2H-tungsten diselenide (P6$_3$/mmc), defect pair of oxygen at the selenium position and a hydrogen interstitial, 2H, expt. lattice, +1 charge state
functional: r2SCAN
remark: such values missed their lab check, which had only other elements
initial-state E$_B$(defective) − E$_B$(pristine) for W 4f, averaged over 3 atoms 2.5 Å from the defect center: 0.71 eV
initial-state E$_B$(defective) − E$_B$(pristine) for Se 3d, averaged over 6 atoms 3.2 Å from the defect center: 0.36 eV
defect-induced change in the 3d binding energy of one selenium atom 3.3 Å from the center of the defect (initial-state model, relative to the perfect crystal): 0.43 eV
initial-state E$_B$(defective) − E$_B$(pristine) for Se 3d, averaged over 3 atoms 3.7 Å from the defect center: 0.21 eV
defect-induced change in the 4f binding energy of one tungsten atom 4.1 Å from the center of the defect (initial-state model, relative to the perfect crystal): 0.35 eV
initial-state E$_B$(defective) − E$_B$(pristine) for Se 3d, averaged over 4 atoms 4.6 Å from the defect center: 0.42 eV